First-principles data

Crystal, Functional, Remark, Closest Ge-Ge contact distance [angstrom]
Σ11 (77-1)/(-5-57)[1-10] asymmetric tilt grain boundary in diamond-cubic Ge, r2SCAN, a lower structure may exist; may depend on the cell's size, 2.38